Calculated properties

When the (103) surface of LiHg2InS4 (I-4) is calculated with r2SCAN+rVV10, the surface energy is 0.56 J/m2.
When triclinic Cs<sub>6</sub>Pb<sub>5</sub>InBr<sub>18</sub>(001) surface (P-1, No. 2) is calculated with DFT (r2SCAN), the surface energy is 0.15 J/m2.
When the (120) surface of LiCd2AlSiP4 (C2) is calculated with DFT (r2SCAN), the surface energy is 0.74 J/m2.
We ran r2SCAN+U+rVV10 on triclinic AgV<sub>2</sub>O<sub>6</sub>(010) surface (P-1, No. 2) and found that its surface energy is 0.33 J/m2.
We ran r2SCAN+U on tetragonal Sr<sub>5</sub>Cu<sub>2</sub>O<sub>8</sub>(101) surface (I4/mmm, No. 139) (remark: may be polar) and found that its surface energy is 1.16 J/m2.
We ran DFT (r2SCAN) on vaterite-type dysprosium orthoborate(010) surface (C2/c, No. 15) and found that its surface energy is 0.93 J/m2.
We ran DFT (r2SCAN) on cubic PtGeTe(201) surface (P2<sub>1</sub>3, No. 198) and found that its surface energy is 0.96 J/m2.
When orthorhombic TaNi<sub>2</sub>Te<sub>2</sub>(001) surface (Pnma, No. 62) (spin-restricted) is calculated with r2SCAN+rVV10, the surface energy is 0.19 J/m2.